First-principles data

Calculations on Zn3Al (C2/m) with HSE06 hybrid DFT yield a theoretical band gap of 0.0 eV.
With GFN1-xTB (tight binding), we obtain for ordered Ge0.875Si0.125 (Cm) (under +6.75% shear between [100] and [010]) an energy relative to the unstrained cell of 10.10 meV/atom and a shear stress of 1.984 GPa.
With HSE06 hybrid DFT, we obtain for As1 Mo3 P2 (P-6m2) a lowest optical phonon at the zone centre (negative if imaginary) of 148.4 cm⁻¹.
With DD-PBE0, we obtain for Ag1 Cl4 Li3 (R3m) (biaxially strained by -1% in the (0001) plane) a theoretical smallest direct gap of 6.024 eV.
Calculations on Cu1 N1 Sr2 Zn1 (P4/mmm) with vdW-DF3-opt2 yield a density of states within about 0.2 eV of the Fermi level of 0.715 states/eV per atom.
With GGA-PBEsol, we obtain for I1 O2 Sb1 Sn1 (I4mm) a volume of 20 Å³ per atom.
With DFT-LDA, we obtain for Ni1 Pd1 Te4 (P2/m) (under +6.75% shear between [001] and [010]) a density of states within about 0.2 eV of the Fermi level of 0.465 states/eV per atom, an energy relative to the unstrained cell of 14.96 meV/atom and a shear stress of 3.092 GPa.
Calculations on Ga2B2N3As (Cm) with r2SCAN meta-GGA yield a hole mass (harmonic mean over directions) of 0.362 m_e.